DFT results

PBEsol run on ZrSiO4 (I41/amd), interstitial In, in the lowest form on its migration path (remark: not checked against measurements) finished: lowest principal value of the elastic dipole tensor for q = +1, EF = E_VBM (positive = expansive) = 13.2 eV, middle of the three eigenvalues of the elastic dipole P, charge state q = +1, Fermi level pinned at the VBM, P > 0 for expansion = 21.5 eV, maximum eigenvalue of the elastic dipole tensor Pij for q = +1 and EF = E_VBM (positive = expansive) = 33.3 eV
DD-r2SCAN run on ZnTe (F-43m), vacancy of Te next to interstitial H, in its lowest form at each charge (remark: not checked against measurements) finished: lowest principal value of the elastic dipole tensor for q = +1, EF = E_VBM (positive = expansive) = -5.7 eV, middle of the three eigenvalues of the elastic dipole P, charge state q = +1, Fermi level pinned at the VBM, P > 0 for expansion = 2.4 eV, maximum eigenvalue of the elastic dipole tensor Pij for q = +1 and EF = E_VBM (positive = expansive) = 2.9 eV
r²SCAN run on zinc-blende ZnS, Ag_{Zn}-Cl_{S} complex, in its lowest form at each charge (remark: not checked against measurements) finished: lowest principal value of the elastic dipole tensor for q = +1, EF = E_VBM (positive = expansive) = 3.6 eV, middle of the three eigenvalues of the elastic dipole P, charge state q = +1, Fermi level pinned at the VBM, P > 0 for expansion = 7.4 eV, maximum eigenvalue of the elastic dipole tensor Pij for q = +1 and EF = E_VBM (positive = expansive) = 9.0 eV
r²SCAN run on sinoite (disilicon dinitride oxide), B_{Si}-V_{O} complex, in its lowest form at each charge (remark: the supercell may bias an open shell's anisotropy; not checked against measurements) finished: lowest eigenvalue of the elastic dipole tensor in charge state 0 (positive for lattice expansion) = -6.4 eV, intermediate eigenvalue of the elastic dipole tensor in charge state 0 (positive for lattice expansion) = -3.6 eV, maximum eigenvalue of the elastic dipole tensor Pij for q = 0 (positive = expansive) = 0.4 eV
HSE06 run on diamond-cubic germanium, Sb_{Ge}-H_{i} complex, in its lowest form at each charge finished: lowest eigenvalue of the elastic dipole tensor in charge state 0 (positive for lattice expansion) = 5.7 eV, intermediate eigenvalue of the elastic dipole tensor in charge state 0 (positive for lattice expansion) = 5.7 eV, maximum eigenvalue of the elastic dipole tensor Pij for q = 0 (positive = expansive) = 8.7 eV
r²SCAN run on 4H-SiC (P63mc), B on Si's site next to interstitial C, in its lowest form at each charge (remark: not checked against measurements) finished: lowest principal value of the elastic dipole tensor for q = -1, EF = E_VBM (positive = expansive) = -11.1 eV, middle of the three eigenvalues of the elastic dipole P, charge state q = -1, Fermi level pinned at the VBM, P > 0 for expansion = -1.1 eV, maximum eigenvalue of the elastic dipole tensor Pij for q = -1 and EF = E_VBM (positive = expansive) = 21.4 eV
DD-r2SCAN run on monoclinic hafnium oxide (P2_1/c), Lu_{Hf}-Sc_{Hf} complex, in its lowest form at each charge (remark: not checked against measurements) finished: lowest eigenvalue of the elastic dipole tensor in charge state 0 (positive for lattice expansion) = 5.6 eV, intermediate eigenvalue of the elastic dipole tensor in charge state 0 (positive for lattice expansion) = 9.9 eV, maximum eigenvalue of the elastic dipole tensor Pij for q = 0 (positive = expansive) = 16.1 eV
r²SCAN run on diamond (carbon), Sn_{C}-V_{C} complex, in its lowest form at each charge finished: lowest principal value of the elastic dipole tensor for q = -2, EF = E_VBM (positive = expansive) = 1.5 eV, middle of the three eigenvalues of the elastic dipole P, charge state q = -2, Fermi level pinned at the VBM, P > 0 for expansion = 48.0 eV, maximum eigenvalue of the elastic dipole tensor Pij for q = -2 and EF = E_VBM (positive = expansive) = 48.0 eV
HSE06 run on wurtzite AlN (P63mc), Zr on Al's site next to interstitial N, in its lowest form at each charge (remark: not checked against measurements) finished: lowest eigenvalue of the elastic dipole tensor in charge state 0 (positive for lattice expansion) = 12.1 eV, intermediate eigenvalue of the elastic dipole tensor in charge state 0 (positive for lattice expansion) = 29.1 eV, maximum eigenvalue of the elastic dipole tensor Pij for q = 0 (positive = expansive) = 29.8 eV
HSE06 run on CuAu-I ordered InGaAs2 (P-4m2), Zn on Ga's site next to a vacancy of As, an ordered alloy, in its lowest form at each charge (remark: not checked against measurements) finished: lowest eigenvalue of the elastic dipole tensor in charge state 0 (positive for lattice expansion) = -11.8 eV, intermediate eigenvalue of the elastic dipole tensor in charge state 0 (positive for lattice expansion) = -2.9 eV, maximum eigenvalue of the elastic dipole tensor Pij for q = 0 (positive = expansive) = 1.5 eV
r²SCAN run on rutile germanium dioxide (P4_2/mnm), Sb_{Ge}-V_{Ge} complex, in its lowest form at each charge (remark: not checked against measurements) finished: lowest principal value of the elastic dipole tensor for q = -3, EF = E_VBM (positive = expansive) = 13.8 eV, middle of the three eigenvalues of the elastic dipole P, charge state q = -3, Fermi level pinned at the VBM, P > 0 for expansion = 18.8 eV, maximum eigenvalue of the elastic dipole tensor Pij for q = -3 and EF = E_VBM (positive = expansive) = 25.0 eV
RPBE run on Ag (Fm-3m), Zn on Ag's site next to a vacancy of Ag, in the lowest form on its migration path (remark: a rival form or path lies close; the same calculation in PBEsol missed its lab check) finished: lowest principal value of the force dipole tensor (positive when it dilates the crystal) = -4.1 eV, P2, elastic dipole tensor eigenvalue with P1 ≤ P2 ≤ P3 (positive for expansion) = -3.7 eV, largest principal value of the elastic dipole tensor (positive for lattice expansion) = -3.7 eV
HSE06 run on wurtzite gallium nitride (P6_3mc), Cd_{Ga}-S_{N} complex, in its lowest form at each charge (remark: not checked against measurements) finished: lowest eigenvalue of the elastic dipole tensor in charge state 0 (positive for lattice expansion) = 22.1 eV, intermediate eigenvalue of the elastic dipole tensor in charge state 0 (positive for lattice expansion) = 25.9 eV, maximum eigenvalue of the elastic dipole tensor Pij for q = 0 (positive = expansive) = 26.2 eV
PBEsol run on theta-alumina, Br_{i} center, in the lowest form on its migration path (remark: not checked against measurements) finished: lowest principal value of the elastic dipole tensor for q = +1, EF = E_VBM (positive = expansive) = 9.1 eV, middle of the three eigenvalues of the elastic dipole P, charge state q = +1, Fermi level pinned at the VBM, P > 0 for expansion = 18.3 eV, maximum eigenvalue of the elastic dipole tensor Pij for q = +1 and EF = E_VBM (positive = expansive) = 42.9 eV
DD-r2SCAN run on zinc-blende gallium antimonide (F-43m), Be_{Ga}-H_{i} complex, in its lowest form at each charge (remark: not checked against measurements) finished: lowest eigenvalue of the elastic dipole tensor in charge state 0 (positive for lattice expansion) = -1.2 eV, intermediate eigenvalue of the elastic dipole tensor in charge state 0 (positive for lattice expansion) = -1.2 eV, maximum eigenvalue of the elastic dipole tensor Pij for q = 0 (positive = expansive) = 0.9 eV
DD-r2SCAN run on β-Ga2O3 (C2/m), Li on Ga's site next to Sn on Ga's site, in its lowest form at each charge (remark: the supercell may bias an open shell's anisotropy; not checked against measurements) finished: lowest principal value of the elastic dipole tensor for q = +1, EF = E_VBM (positive = expansive) = 7.8 eV, middle of the three eigenvalues of the elastic dipole P, charge state q = +1, Fermi level pinned at the VBM, P > 0 for expansion = 9.2 eV, maximum eigenvalue of the elastic dipole tensor Pij for q = +1 and EF = E_VBM (positive = expansive) = 13.5 eV
r²SCAN run on zinc-blende indium phosphide, C_{P}-C_{P} complex, in its lowest form at each charge (remark: the pair may not be bound) finished: lowest principal value of the elastic dipole tensor for q = -2, EF = E_VBM (positive = expansive) = -19.4 eV, middle of the three eigenvalues of the elastic dipole P, charge state q = -2, Fermi level pinned at the VBM, P > 0 for expansion = -17.9 eV, maximum eigenvalue of the elastic dipole tensor Pij for q = -2 and EF = E_VBM (positive = expansive) = -17.8 eV
HSE06 run on wurtzite zinc oxide, Cd_{Zn} center, in its lowest form at each charge (remark: not checked against measurements) finished: lowest eigenvalue of the elastic dipole tensor in charge state 0 (positive for lattice expansion) = 6.5 eV, intermediate eigenvalue of the elastic dipole tensor in charge state 0 (positive for lattice expansion) = 6.9 eV, maximum eigenvalue of the elastic dipole tensor Pij for q = 0 (positive = expansive) = 6.9 eV
r²SCAN run on diamond cubic Si (Fd-3m), Se on Si's site next to a vacancy of Si, in its lowest form at each charge (remark: the spin is unsure) finished: lowest eigenvalue of the elastic dipole tensor in charge state 0 (positive for lattice expansion) = -8.7 eV, intermediate eigenvalue of the elastic dipole tensor in charge state 0 (positive for lattice expansion) = -8.7 eV, maximum eigenvalue of the elastic dipole tensor Pij for q = 0 (positive = expansive) = 0.3 eV
HSE06 run on zircon-type hafnium silicate, Au_{i} center, in the lowest form on its migration path (remark: a rival form or path lies close; not checked against measurements) finished: lowest principal value of the elastic dipole tensor for q = -1, EF = E_VBM (positive = expansive) = 17.2 eV, middle of the three eigenvalues of the elastic dipole P, charge state q = -1, Fermi level pinned at the VBM, P > 0 for expansion = 22.5 eV, maximum eigenvalue of the elastic dipole tensor Pij for q = -1 and EF = E_VBM (positive = expansive) = 26.3 eV
DD-r2SCAN run on ordered Hf0.5Zr0.5O2 (Pc), La_{Hf}-Ta_{Hf} complex, an ordered alloy, in its lowest form at each charge (remark: not checked against measurements) finished: lowest eigenvalue of the elastic dipole tensor in charge state 0 (positive for lattice expansion) = 11.3 eV, intermediate eigenvalue of the elastic dipole tensor in charge state 0 (positive for lattice expansion) = 15.0 eV, maximum eigenvalue of the elastic dipole tensor Pij for q = 0 (positive = expansive) = 19.5 eV
HSEsol run on β-silicon nitride, Al_{Si}-Mg_{Si} complex, in its lowest form at each charge (remark: not checked against measurements) finished: lowest principal value of the elastic dipole tensor for q = -1, EF = E_VBM (positive = expansive) = 8.9 eV, middle of the three eigenvalues of the elastic dipole P, charge state q = -1, Fermi level pinned at the VBM, P > 0 for expansion = 16.2 eV, maximum eigenvalue of the elastic dipole tensor Pij for q = -1 and EF = E_VBM (positive = expansive) = 25.6 eV
DD-r2SCAN run on zinc-blende aluminum arsenide, Ti_{Al} center, in its lowest form at each charge (remark: not checked against measurements) finished: lowest eigenvalue of the elastic dipole tensor in charge state 0 (positive for lattice expansion) = 2.4 eV, intermediate eigenvalue of the elastic dipole tensor in charge state 0 (positive for lattice expansion) = 2.4 eV, maximum eigenvalue of the elastic dipole tensor Pij for q = 0 (positive = expansive) = 3.9 eV
HSE06 run on wurtzite beryllium oxide, V_{Be}-V_{Be} complex, in its lowest form at each charge (remark: the spin is unsure; not checked against measurements) finished: lowest principal value of the elastic dipole tensor for q = -1, EF = E_VBM (positive = expansive) = 2.9 eV, middle of the three eigenvalues of the elastic dipole P, charge state q = -1, Fermi level pinned at the VBM, P > 0 for expansion = 9.6 eV, maximum eigenvalue of the elastic dipole tensor Pij for q = -1 and EF = E_VBM (positive = expansive) = 10.5 eV